First-principles data

ordered Zr₀.₅Ti₁.₅Ni₂InSb (No. 5); HSE06 hybrid DFT; lattice constant a 8.392 Å; lattice constant b 11.89 Å; lattice constant c 5.940 Å; density 7.469 g/cm³; mean distance to the nearest neighbour 2.546 Å; β of the conventional cell 135.0 °
GeBi₄S₇ (No. 8); r2SCAN+rVV10; lattice constant a 13.03 Å; lattice constant b 3.955 Å; lattice constant c 11.95 Å; density 6.327 g/cm³; mean distance to the nearest neighbour 2.697 Å; β of the conventional cell 105.0 °
AlAgF₆ (No. 148); r2SCAN meta-GGA; lattice constant a 4.899 Å; lattice constant c 13.53 Å; density 4.406 g/cm³; mean distance to the nearest neighbour 1.842 Å
Ba₂MgAgAl₄ (No. 12), +0.8% uniaxial strain along [010]; r2SCAN meta-GGA; lattice constant a 12.78 Å; lattice constant b 4.574 Å; lattice constant c 8.039 Å; density 3.733 g/cm³; mean distance to the nearest neighbour 2.914 Å; mean transverse strain -0.230 %
YInIr₂O₇ (No. 74); r2SCAN meta-GGA; lattice constant a 7.009 Å; lattice constant b 7.248 Å; lattice constant c 10.07 Å; density 9.092 g/cm³; mean distance to the nearest neighbour 2.027 Å
CeFeSi (P4/nmm), +0.75% biaxial strain in the (001) plane; DFT (PBEsol); lattice constant a 4.022 Å; lattice constant c 6.535 Å; density 7.037 g/cm³; mean distance to the nearest neighbour 2.508 Å; shortest distance from Fe to its first shell of neighbours 2.328 Å; longest distance from Fe to its first shell of neighbours 2.328 Å [experimental value: unstrained CeFeSi (tetragonal, P4/nmm): a = 4.062, c = 6.752 Å (X-ray diffraction)]
TiV₂NiSi₂ (No. 166), -4.5% biaxial strain in the (0001) plane; r2SCAN meta-GGA; lattice constant a 3.558 Å; lattice constant c 24.46 Å; density 4.917 g/cm³; mean distance to the nearest neighbour 2.426 Å; shortest distance from Ti to its first shell of neighbours 2.586 Å; longest distance from Ti to its first shell of neighbours 2.971 Å
In2Al5P6As (R3m); r2SCAN meta-GGA; lattice constant a 3.975 Å; lattice constant c 68.24 Å; density 3.337 g/cm³; mean distance to the nearest neighbour 2.391 Å
Co2IrNi3Ga2 (P-4m2), +1.5% biaxial strain in the (001) plane; r2SCAN meta-GGA; lattice constant a 3.738 Å; lattice constant c 6.819 Å; density 10.90 g/cm³; mean distance to the nearest neighbour 2.508 Å; shortest distance from Co to its first shell of neighbours 2.505 Å; longest distance from Co to its first shell of neighbours 2.643 Å
Pd₃Te₈ (No. 148), at 8 GPa; r2SCAN meta-GGA; lattice constant a 9.168 Å; lattice constant c 10.55 Å; density 8.690 g/cm³; mean distance to the nearest neighbour 2.644 Å; shortest distance from Te to its first shell of neighbours 2.638 Å; longest distance from Te to its first shell of neighbours 3.078 Å
Fe₂Pd₆Au (No. 69), spins alternating (010) planes; DFT (PBEsol); lattice constant a 3.871 Å; lattice constant b 11.64 Å; lattice constant c 11.40 Å; density 12.25 g/cm³; mean distance to the nearest neighbour 2.643 Å
ordered Sr₀.₅Ca₀.₅F₂ (No. 123); HSE06 hybrid DFT; lattice constant a 3.982 Å; lattice constant c 17.00 Å; density 3.765 g/cm³; mean distance to the nearest neighbour 2.435 Å; shortest distance from Sr to its first shell of neighbours 2.482 Å; longest distance from Sr to its first shell of neighbours 2.485 Å